Computed values

crystal, symmetry, system, theory, remark, result
beta-Si3N4, P63/m, "interstitial O next to interstitial O, charge -1, spin 1/2, about C1 symmetry, nucleus: Si with 4 N at 1.72 to 1.74 Å, 2.61 Å from the atom with the most spin", HSE06, the isotropic part lacks core polarization, isotropic ²⁹Si hyperfine coupling a -54.6 MHz; axial ²⁹Si hyperfine coupling b (A∥ = a + 2b) -5.02 MHz
gas-phase ion-pair formation e⁻ + GaMeBr → GaBr⁻ + CH3⁺ + e⁻, -, -, PBE0-D3(BJ)//ωB97X-D3(BJ), not checked against measurements, thermochemical threshold energy at 0 K 10.53 eV
Te-doped polar orthorhombic HfO2 (Pca2₁) with Te on 6.25% of cation sites, -, "stress-free, one quasi-random Hf30Te2O64 cell, single domain, axis 1 the long one and 3 along the polarization as counted from fluorite", PBEsol, not checked against measurements, "piezoelectric constant d33 -1.2 pm/V; piezoelectric constant d31 -3.3 pm/V; piezoelectric constant d32 -1.7 pm/V; piezoelectric constant d15 -3.0 pm/V; piezoelectric constant d24 6.8 pm/V; piezoelectric constant d33,f of a clamped film (along c) -2.84 pm/V"
tetragonal (P42/nmc) Hf0.5Zr0.5O2 with Gd on 6.25% of the cation sites and compensating vacancies on 1.56% of the O sites, -, "clamped to the polar phase's (111) plane at +2% biaxial strain, in its own lowest orientation, one quasi-random Hf15Zr15Gd2O63 cell", r2SCAN, "not checked against measurements; the tetragonal cell is distorted, and is tetragonal only on average", mean optical permittivity 4.76